## cubic H6NaRuY in F-43m
at 0 K, LDA results
largest linear electro-optic coefficient at constant strain: 7.58 pm/V
max. n³r^S: 102.7 pm/V
maximum clamped n³r/ε (ε along the applied field): 8.57 pm/V

## triclinic Cd5O20PbTi7 in P1
at 0 K, LDA results
largest linear electro-optic coefficient at constant strain: 42.94 pm/V
max. n³r^S: 728.7 pm/V
maximum clamped n³r/ε (ε along the applied field): 8.02 pm/V